Calculated properties

* SrMn(PO4)2 in C2/m: r²SCAN+U bulk modulus B_0 83 GPa
* La2BeSiO2 in P63/mmc: r²SCAN bulk modulus B_0 99 GPa
* Ca2Au3Sb in Pmm2: r²SCAN bulk modulus B_0 63 GPa
* Cs4Cu3AuSi4S12 in C2: r²SCAN+rVV10 bulk modulus B_0 14 GPa
* Ru2ZrPb in Fm-3m: r²SCAN bulk modulus B_0 194 GPa
* CsTh2AsP2 in P-3m1: r²SCAN+rVV10 bulk modulus B_0 54 GPa
* BaCoSi3O9 in P-6c2: r²SCAN bulk modulus B_0 132 GPa
* CaEr2S4 in Pnma: r²SCAN bulk modulus B_0 70 GPa
* TaNb2Ga2C2 in P-3m1: r²SCAN bulk modulus B_0 182 GPa
* ThW2SiC in Cmcm: r²SCAN bulk modulus B_0 210 GPa
* La2ThTe5 in Pnma: r²SCAN bulk modulus B_0 48 GPa
* CsOs12Si10As2 in P4/mmm: r²SCAN bulk modulus B_0 126 GPa